DFT results

formula; case; theory; remark; result
In-Ga-O in the amorphous phase (In:Ga at. ratio 1:1); "In atom (bonded to 5 O; 2.87 Å from the defect) at an O vacancy (charge 0; the missing O was bonded to 2 In and 2 Ga; nearest metals In at 2.0 Å, Ga at 2.0 Å, Ga at 2.4 Å, In at 2.9 Å and In at 3.4 Å)"; LAK on r2SCAN geometries; "such values missed their lab check, which had only other elements; a learned potential made the glass; the sign means little, as η is near 1"; ¹¹⁵In NQCC (C_Q) 220 MHz
In-Ga-O in the amorphous phase (In:Ga at. ratio 1:2); "In atom (bonded to 6 O; to 5 O without the defect; 3.64 Å from the defect) at interstitial H (charge -1; as H on metal; nearest metals Ga at 1.7 Å, In at 1.9 Å, Ga at 3.0 Å, Ga at 3.3 Å and In at 3.3 Å)"; r2SCAN; "such values missed their lab check, which had only other elements; a learned potential made the glass; usually not the lowest form at this charge; the sign means little, as η is near 1"; "¹¹⁵In NQCC (C_Q) 126 MHz; EFG asymmetry parameter η 0.97"
amorphous In-Ga-Zn oxide (In:Ga:Zn = 3:1:1); In atom (bonded to 5 O at 2.09 to 2.23 Å), defect-free, quenched sample 5; r2SCAN; "such values missed their lab check, which had only other elements; a learned potential made the glass"; "¹¹⁵In NQCC (C_Q) -213 MHz; EFG asymmetry parameter η 0.61"
amorphous In2O3; "In atom (bonded to 5 O; to 6 O without the defect; 3.90 Å from the defect) at interstitial H (charge -1; as a hydroxyl; nearest metals In at 2.6 Å, In at 2.7 Å, In at 2.7 Å, In at 2.8 Å and In at 2.9 Å)"; HSE06 on r2SCAN geometries; "such values missed their lab check, which had only other elements; a learned potential made the glass; it may ionize in a larger cell; metals trap two of the electrons, and in HSE06 such forms are almost never as stable as charge +1; includes a lasting rearrangement of the glass"; ¹¹⁵In NQCC (C_Q) 179 MHz
In-Zn-O in the amorphous phase (In:Zn at. ratio 5:1); "In atom (bonded to 5 O; 3.90 Å from the defect) at an O vacancy holding one H (charge +1; as H on metal; the missing O was bonded to 2 In and 2 Zn; nearest metals Zn at 1.9 Å, In at 2.2 Å, In at 2.3 Å, Zn at 2.7 Å and In at 3.8 Å)"; LAK on r2SCAN geometries; "such values missed their lab check, which had only other elements; a learned potential made the glass"; ¹¹⁵In NQCC (C_Q) 246 MHz
In-Zn-O in the amorphous phase (In:Zn at. ratio 1:5); "In atom (bonded to 5 O; 3.41 Å from the defect) at interstitial H (charge -1; as a hydroxyl; nearest metals Zn at 2.0 Å, Zn at 2.3 Å, Zn at 2.5 Å, Zn at 2.5 Å and Zn at 2.8 Å)"; LAK on r2SCAN geometries; "such values missed their lab check, which had only other elements; a learned potential made the glass; it may ionize in a larger cell; metals trap two of the electrons, and in HSE06 such forms are almost never as stable as charge +1"; ¹¹⁵In NQCC (C_Q) -124 MHz
amorphous In-Ga-Zn oxide (In:Ga:Zn = 2:3:1); "In atom (bonded to 5 O; to 4 O without the defect; 3.87 Å from the defect) at an O vacancy (charge +2; the missing O was bonded to 1 In and 2 Ga; nearest metals Ga at 1.9 Å, Ga at 2.3 Å, In at 2.5 Å, In at 3.0 Å and Ga at 3.2 Å)"; HSE06 on r2SCAN geometries; "such values missed their lab check, which had only other elements; a learned potential made the glass"; ¹¹⁵In NQCC (C_Q) -196 MHz
In-Ga-O in the amorphous phase (In:Ga at. ratio 2:1); "In atom (bonded to 7 O; to 6 O without the defect; 3.66 Å from the defect) at interstitial H (charge -1; as a hydroxyl; nearest metals Ga at 2.5 Å, In at 2.7 Å, In at 2.8 Å, In at 3.0 Å and In at 3.1 Å)"; HSE06 on r2SCAN geometries; "such values missed their lab check, which had only other elements; a learned potential made the glass; it may ionize in a larger cell; metals trap two of the electrons, and in HSE06 such forms are almost never as stable as charge +1; includes a lasting rearrangement of the glass"; ¹¹⁵In NQCC (C_Q) 165 MHz